DFT results

Ga₃P₂As (P3m1), neutral phosphorus-on-gallium antisite defect (next to 3 As and 1 P), 24 atoms per supercell, pure elements as reference by PBE+D3(BJ) (remark: doubtful: it includes the strain energy of another functional's geometry) => formation energy E_f 2.33 eV
ScAlB₂N₄ (Pm) by AM05 => atomic volume 8.8 A^3/atom
RuCuAl4 (R-3m), (11-20) surface, 6.1 Å film by DFT-PBEsol => E_vac − EF 4.41 eV
zinc indium sulfide (Zn₇InS₈) (P3m1), middle dopant–dopant configuration by DFT-HSE06 (remark: doubtful: the moment doesn't fit the electron count, so bands are partly filled on this k-mesh) => computed largest energy gap near the Fermi level 2.104 eV, computed occupied-unoccupied gap 0.000 eV, M_tot per cell 1 μ_B, highest spin magnetic moment among all atomic sites 0.237 μ_B
ordered CdSe₀.₅S₀.₅ (Pmn2₁) by HSE06@PBE => computed direct gap Eg,dir 1.520 eV
KNaLi₆Pb₂O₈ (P1) by DFT-r2SCAN => electron band mass 0.47 m0
hafnium silicide (Hf₃Si₂) (P4/mbm) by DFT-PBEsol => density of states N(E) averaged over approximately EF ± 0.2 eV 0.712 states/eV per atom
3R-MoSSe (R3m) by r²SCAN+rVV10 => atomic volume 19.2 A^3/atom
sodium manganese arsenide (NaMnAs) (P4/nmm), zinc dopant on a manganese site, 1-in-8 replacement by LDA+U => M_tot per cell 5.001 μ_B, highest spin magnetic moment among all atomic sites 4.293 μ_B
GaAlNAs (P3m1), (112̄0)-oriented surface, 3.5 Å thick film by DFT-PBE => EA 3.18 eV
ZnIn₂ intermetallic (I4/mcm), (101)-oriented surface, 6.3 Å thick film by MACE-MPA-0 (machine-learned potential) => surface energy σ 0.44 J m-2
MgHgSeTe (R3m), (11-20) surface, 8.9 Å film by DFT-PBEsol => EA 4.24 eV
Li₂Ga₂SiGe (P4̄m2), neutral germanium-on-gallium antisite defect, 24 atoms per supercell, pure elements as reference by SCAN (remark: doubtful: it includes the strain energy of another functional's geometry) => formation energy E_f 1.01 eV
PrSbTe (P4/nmm) by r²SCAN+rVV10 => net spin moment 0.66 μ_B/atom
Zr₃GeO₈ (I4̄2m) by revPBE => computed largest energy gap near the Fermi level 3.879 eV, computed occupied-unoccupied gap 3.879 eV
SnSi₂Ge₃ (P1), neutral silicon-on-germanium antisite defect (site 1 of 6), 24 atoms per supercell, pure elements as reference by DFT-PBE (remark: doubtful) => formation energy E_f 0.12 eV
ordered Si₀.₅Ge₀.₅ (Imm2) by DFT-PBEsol => computed VBM–CBM gap 0.44 eV; vs expt.: Si0.5Ge0.5 (alloy, amorphous): optical gap = 1.43 eV (film, hydrogenated a-Si,Ge:H, about 50 at.% Ge, magnetron sputtered, Tauc plot)
CrAlO₂Cl₂ (Pmm2), free-standing 2D crystal, 1 monolayer by rev-vdW-DF2 => highest spin magnetic moment among all atomic sites 2.808 μ_B
Fe₂CoNi intermetallic (P4/mmm), (110)-oriented surface, 8.1 Å thick film by AM05 (remark: doubtful: the cells may differ in a second way, such as a distortion that only some of them made, so their differences needn't come from the stated change) => net spin moment 1.98 μ_B/atom
ordered Hg₀.₅Zn₀.₅Se (P3m1) by DFT-PBEsol => bulk modulus 56 GPa
ordered W₀.₅Mo₀.₅N (Pnnm), (100)-oriented surface, 7.3 Å thick film by DFT (LDA) => E_vac − EF 4.88 eV
ordered PbSe₀.₅Te₀.₅ (P1̄), (001)-oriented surface, 7.3 Å thick film by DFT (LDA) => EA 3.95 eV
ZnO (F-43m), (110) surface, 9.8 Å film by PET-OMAD-S+D3(BJ) (machine-learned potential) => surface energy σ 1.38 J m-2
cubic SrF2 (Fm-3m), (111) surface, 13.5 Å film by DFT-PBE => IP 7.66 eV; vs expt.: SrF2 (Fm-3m): ionisation energy = 10.96 eV (printed as work function, Fermi energy plus half the gap)